DFT results

r2SCAN meta-GGA run on Rb6PtSn (Amm2, no. 38) finished: net spin moment with SOC = 0.21 μB per formula unit
r2SCAN meta-GGA run on Bi4F15 (R-3c, no. 167) finished: net spin moment with SOC = 0.59 μB per formula unit
r2SCAN+rVV10 run on Np3O8F2 (P-1, no. 2) finished: net spin moment with SOC = 0.95 μB per formula unit